Calculated properties

With r2SCAN+rVV10//rev-vdW-DF2, we obtain for SiBr₂I₂ on Si-terminated Mo₃Si(110) (remark: the same calculation in rev-vdW-DF2 missed its lab check on binding energies) a Gibbs adsorption energy within the harmonic approximation at 200 °C and 10 Pa of -0.85 eV, a Gibbs adsorption energy within the harmonic approximation at 300 °C and 10 Pa of -0.57 eV and a Gibbs adsorption energy within the harmonic approximation at 400 °C and 10 Pa of -0.30 eV.
Calculations on C6H6 adsorbed on Rh(111) with RPBE//rev-vdW-DF2 (remark: the same calculation in rev-vdW-DF2 missed its lab check on binding energies; some starts fell apart, so it may be short-lived) yield a Gibbs adsorption energy within the harmonic approximation at 200 °C and 10 Pa of 0.68 eV, a Gibbs adsorption energy within the harmonic approximation at 300 °C and 10 Pa of 0.95 eV and a Gibbs adsorption energy within the harmonic approximation at 400 °C and 10 Pa of 1.21 eV.
Calculations on Al(hfac)(CH3)2 adsorbed on Ru(0001) (hfac: hexafluoroacetylacetonate) with optB88-vdW//rev-vdW-DF2 (remark: the same calculation in rev-vdW-DF2 missed its lab check on binding energies; some starts fell apart, so it may be short-lived) yield a Gibbs adsorption energy within the harmonic approximation at 200 °C and 10 Pa of -1.12 eV, a Gibbs adsorption energy within the harmonic approximation at 300 °C and 10 Pa of -0.77 eV and a Gibbs adsorption energy within the harmonic approximation at 400 °C and 10 Pa of -0.43 eV.
With RPBE//rev-vdW-DF2, we obtain for CuO adsorbed on Cu(111) (remark: the same calculation in rev-vdW-DF2 missed its lab check on binding energies) a Gibbs adsorption energy within the harmonic approximation at 200 °C and 10 Pa of -1.87 eV, a Gibbs adsorption energy within the harmonic approximation at 300 °C and 10 Pa of -1.62 eV and a Gibbs adsorption energy within the harmonic approximation at 400 °C and 10 Pa of -1.37 eV.
Calculations on BHF₂ on the (111) surface of molybdenum with r2SCAN+rVV10//rev-vdW-DF2 (remark: the same calculation in rev-vdW-DF2 missed its lab check on binding energies) yield a Gibbs adsorption energy within the harmonic approximation at 200 °C and 10 Pa of -0.24 eV, a Gibbs adsorption energy within the harmonic approximation at 300 °C and 10 Pa of 0.01 eV and a Gibbs adsorption energy within the harmonic approximation at 400 °C and 10 Pa of 0.26 eV.
Calculations on HCN(ads) on the mixed Ni–Si termination of NiSi(010) (unit cell edges b < a < c) with r2SCAN+rVV10//rev-vdW-DF2 (remark: the same calculation in rev-vdW-DF2 missed its lab check on binding energies) yield a Gibbs adsorption energy within the harmonic approximation at 200 °C and 10 Pa of -0.82 eV, a Gibbs adsorption energy within the harmonic approximation at 300 °C and 10 Pa of -0.56 eV and a Gibbs adsorption energy within the harmonic approximation at 400 °C and 10 Pa of -0.31 eV.
Calculations on CO adsorbed on the Al/Sc-terminated Al₃Sc(111) surface with r2SCAN+rVV10//rev-vdW-DF2 (remark: the same calculation in rev-vdW-DF2 missed its lab check on binding energies; some starts fell apart, so it may be short-lived) yield a Gibbs adsorption energy within the harmonic approximation at 200 °C and 10 Pa of -0.04 eV, a Gibbs adsorption energy within the harmonic approximation at 300 °C and 10 Pa of 0.17 eV and a Gibbs adsorption energy within the harmonic approximation at 400 °C and 10 Pa of 0.39 eV.
Calculations on SiFI3 adsorbed on Si-terminated PtSi(011) (axes b < a < c) with rev-vdW-DF2 (remark: this method missed its lab check on binding energies; a pose with a barely broken bond is lower; some starts fell apart, so it may be short-lived) yield a Gibbs adsorption energy within the harmonic approximation at 200 °C and 10 Pa of 0.72 eV, a Gibbs adsorption energy within the harmonic approximation at 300 °C and 10 Pa of 0.99 eV and a Gibbs adsorption energy within the harmonic approximation at 400 °C and 10 Pa of 1.25 eV.
With rev-vdW-DF2, we obtain for cyclo[CH₂CH₂CH₂CH₂CHCH]* on Si-terminated TiSi(210) (b < c < a setting) (remark: this method missed its lab check on binding energies) a Gibbs adsorption energy within the harmonic approximation at 200 °C and 10 Pa of 0.39 eV, a Gibbs adsorption energy within the harmonic approximation at 300 °C and 10 Pa of 0.64 eV and a Gibbs adsorption energy within the harmonic approximation at 400 °C and 10 Pa of 0.88 eV.
Calculations on Al(CH3)2F adsorbed on Al-terminated γ-TiAl(110) with RPBE//rev-vdW-DF2 (remark: the same calculation in rev-vdW-DF2 missed its lab check on binding energies) yield a Gibbs adsorption energy within the harmonic approximation at 200 °C and 10 Pa of 0.72 eV, a Gibbs adsorption energy within the harmonic approximation at 300 °C and 10 Pa of 1.00 eV and a Gibbs adsorption energy within the harmonic approximation at 400 °C and 10 Pa of 1.28 eV.
With rev-vdW-DF2, we obtain for SiH₃I on Si-terminated TaSi₂(10-12) (remark: this method missed its lab check on binding energies) a Gibbs adsorption energy within the harmonic approximation at 200 °C and 10 Pa of 0.73 eV, a Gibbs adsorption energy within the harmonic approximation at 300 °C and 10 Pa of 0.95 eV and a Gibbs adsorption energy within the harmonic approximation at 400 °C and 10 Pa of 1.17 eV.
Calculations on CO on the (111) surface of nickel with rev-vdW-DF2 (remark: this method missed its lab check on binding energies) yield a Gibbs adsorption energy within the harmonic approximation at 200 °C and 10 Pa of -0.83 eV, a Gibbs adsorption energy within the harmonic approximation at 300 °C and 10 Pa of -0.60 eV and a Gibbs adsorption energy within the harmonic approximation at 400 °C and 10 Pa of -0.36 eV.
Calculations on CH₃C(CH₂)CH₃ adsorbed on the Al/Co-terminated CoAl(110) surface with r2SCAN+rVV10//rev-vdW-DF2 (remark: the same calculation in rev-vdW-DF2 missed its lab check on binding energies; the slab's lower magnetic state isn't used) yield a Gibbs adsorption energy within the harmonic approximation at 200 °C and 10 Pa of -0.14 eV, a Gibbs adsorption energy within the harmonic approximation at 300 °C and 10 Pa of 0.14 eV and a Gibbs adsorption energy within the harmonic approximation at 400 °C and 10 Pa of 0.41 eV.
With optB88-vdW//rev-vdW-DF2, we obtain for SiI₃OH adsorbed on Si-terminated t-WSi₂(112) (remark: the same calculation in rev-vdW-DF2 missed its lab check on binding energies) a Gibbs adsorption energy within the harmonic approximation at 200 °C and 10 Pa of 0.52 eV, a Gibbs adsorption energy within the harmonic approximation at 300 °C and 10 Pa of 0.80 eV and a Gibbs adsorption energy within the harmonic approximation at 400 °C and 10 Pa of 1.09 eV.
With rev-vdW-DF2, we obtain for adsorbed HCHO on the Mo–Si-terminated t-MoSi₂(110) surface (t = tetragonal) (remark: this method missed its lab check on binding energies) a Gibbs adsorption energy within the harmonic approximation at 200 °C and 10 Pa of -0.60 eV, a Gibbs adsorption energy within the harmonic approximation at 300 °C and 10 Pa of -0.33 eV and a Gibbs adsorption energy within the harmonic approximation at 400 °C and 10 Pa of -0.06 eV.
Calculations on PF₃ adsorbed on the Al/Ir-terminated IrAl(110) surface with rev-vdW-DF2 (remark: this method missed its lab check on binding energies) yield a Gibbs adsorption energy within the harmonic approximation at 200 °C and 10 Pa of -0.68 eV, a Gibbs adsorption energy within the harmonic approximation at 300 °C and 10 Pa of -0.43 eV and a Gibbs adsorption energy within the harmonic approximation at 400 °C and 10 Pa of -0.18 eV.